First-principles data

Nb4NiPdS8 (#2) was studied in WC (remark: doubtful: it includes the strain energy of another functional's geometry), where its Nb2PdS4–Nb2NiS4 mixing energy (C2/m endmembers as reference) equals 8.607 meV atom⁻¹.